Pb3GaPO7 (space group P63mc) was studied in PBE, where its atomic volume equals 17 A^3/atom. Lu2MnFe3 (space group P3m1) was studied in PBE, where its atomic volume equals 15 A^3/atom.